First-principles data

formula  space group  method  ΔHf [eV per atom]
TiNb3Co4Cu2 intermetallic  Amm2, No. 38  HSE06 hybrid DFT  0.1